Simulation summary

LAK on r2SCAN geometries gives an In atom (neighbours O at 2.15, 2.26, 2.30 and 2.31 Å; nearest metal Zn at 3.13 Å; 3.27 Å from the defect) with the most spin in its sphere at an O vacancy holding one H (charge 0; as H on metal; the missing O was bonded to 2 In and 1 Ga; nearest metals Ga at 1.7 Å, In at 2.3 Å, In at 3.3 Å, Ga at 3.5 Å and Zn at 3.7 Å) in amorphous InGaZnO4 (cooled at 270 K/ps) (remark: a learned potential made the glass; this form is never the stable one in HSE06) a net s spin on the atom (in its PAW sphere) of 0.233 electrons, a net p spin on the atom (in its PAW sphere) of 0.085 electrons and a net d spin on the atom (in its PAW sphere) of -0.006 electrons.